DFT results

Within DFT-LDA, monoclinic ordered Ga0.25Al0.75Sb (Cc) is found to have a calculated bandgap energy of 0.67 eV.